Calculated properties

hybrid DFT (HSE06) gives the MgSrBa2(110) surface (space group P4mm) (15.0 Å thick layer) a work function of 2.50 eV.
DFT (PBEsol) gives the AlGaFe3(10-11) surface (space group R-3m) (8.3 Å thick layer) a work function of 4.38 eV.
vdW-DF-C09 gives the BiLa3S2(11-20) surface (space group P-3m1) (6.4 Å thick layer) a work function of 2.81 eV.
HSE12s predicts that the (100) surface of Y2HfGa2 (space group P4/mbm) (18.2 Å film) has a work function of 3.20 eV.
OFR2 gives a film with its surfaces parallel to the (010) planes of AgF2 (thickness ≈ 11 Å, I substituted for the outermost F) a work function of 4.96 eV.
DFT (r2SCAN) gives the Ga2In3Te5(010) surface (space group C2/m) (8.5 Å thick layer) a work function of 4.66 eV.
hybrid DFT (HSE06) gives the W3GeSi5(110) surface (space group I4mm) (9.1 Å thick layer) a work function of 4.36 eV.
DFT-LDA gives the (10-10) surface of ScPt3Al2 (space group P63/mmc) (3.7 Å film) a work function of 4.43 eV.